First-principles data

HSE03 run on cubic yttrium platinum bismuthide (F4̄3m), +0.8% uniaxial strain along [001] finished: calculated energy gap = 0.0 eV